Calculated properties

Within MACE-MPA-0 (machine-learned potential), ordered PdGe0.5Si0.5 (space group No. 26) is found to have a cell volume per atom of 16 Å³ per atom.
In4Sb3As (space group P-43m) was studied in RPBE+D3, where its cell volume per atom equals 34 Å³ per atom.